{"compound": "Sn₃Te₄", "space_group": "R3̄m", "method": "rev-vdW-DF2", "magnetic moment per atom [Bohr magnetons per atom]": 0.00}
{"compound": "YBeSiN3", "space_group": "Cc", "method": "r²SCAN", "magnetic moment per atom [Bohr magnetons per atom]": 0.00}